First-principles data

[optB88-vdW] La2Ni3PdAs4 [C222] (remark: doubtful: it includes the strain energy of another functional's geometry): mixing enthalpy with respect to I4/mmm LaNi2As2 and I4/mmm LaPd2As2 = 15.74 meV atom⁻¹